First-principles data

formula; space group; method; specific surface energy [J/m²]
FeCo2B3(100) slab; Pnma; r2SCAN meta-GGA; 2.89